Calculated properties

Formula	Space group	Case	Functional	Remark	CBM depth below vacuum [eV]	lab value
(112)-oriented kesterite copper zinc germanium sulfide surface	I-4, tetragonal	terminated by S (out of 4 S), with Cu2ZnGe beneath, from the bulk band edges	DFT-r2SCAN	-	5.46	-
(110)-oriented Y3MoO7 surface	C2221, orthorhombic	terminated by a half layer of O, with 2 O, 2 Y, 2 Y, 2 O, 2 O and 3 O beneath, from the bulk band edges	DFT-HSE06	-	4.06	-
(21-30)-oriented wurtzite beryllium oxide surface	P63mc, hexagonal	BeO-terminated, with BeO beneath, from the bulk band edges	DFT-r2SCAN	-	-0.91	BeO (P63mc): electron affinity 1.5 eV
(001)-oriented Sr2Cu2CoO2Se2 surface	I4/mmm, tetragonal	terminated by a half layer of Cu, with Se beneath, from the bulk band edges	DFT-r2SCAN	-	3.77	-
Tm2(C2O4)3·6H2O	P-1	(1-10) surface, ending in 3 H over OH2 (out of O3H2), H, 2 O, 2 O (out of O3H2) and C, from the bulk band edges	r²SCAN+rVV10	4f levels left out	2.38	-
(10-11)-oriented ordered Ba0.5Sr0.5Se0.5S0.5 surface	R3m, rhombohedral	terminated by a half layer of Ba, with S beneath, from the bulk band edges	DFT-HSE06	-	1.04	-
cobalt hydroxychloride (Co2(OH)3Cl)	C2/m, monoclinic	(31-1) surface plane, Co2O4H4-terminated, with OHCl beneath, from the bulk band edges	r²SCAN+U	-	2.39	-
(110)-oriented HfTeO5 surface	C2/c, monoclinic	O-terminated, with O and 2 Te beneath, from the bulk band edges	DFT-HSE06	-	5.29	-
aluminum titanate (Al2TiO5)	Cmc21, orthorhombic	(100) surface plane, Al2TiO5-terminated, with Al2TiO5 beneath, from the bulk band edges	DFT-HSE06	-	2.84	-
Al4CON2	I-42m	(110) surface, ending in Al2N2 over Al2CO, from the bulk band edges	DFT-HSE06	-	2.76	-
(0001)-oriented BaMg2Bi2 surface	P-3m1, trigonal	terminated by a half layer of Ba, with Bi beneath, from the bulk band edges	r²SCAN+rVV10	The ionisation energy lies outside the usual range, so it may be wrong	0.67	-
(010)-oriented Mg2ZnSeS2 surface	Cmc21, orthorhombic	Mg2ZnSeS2-terminated, with Mg2ZnSeS2 beneath, from the bulk band edges	DFT-r2SCAN	-	3.14	-